## AlNaO4Si in #82
DFT-r2SCAN results
electron effective mass: 0.49 m₀